Simulation summary

With PET-OMAD-S (machine-learned potential), we obtain for BaSrHf2O6 (barium strontium hafnium oxide) (P4/mmm) (+1.5% isotropic strain within the (001) plane) an average volume per atom of 14 Å^3/atom.

Calculations on WVO4 (Cmmm) (+0.5% uniaxial strain along [010]) with DFT-PBE yield an average volume per atom of 11 Å^3/atom.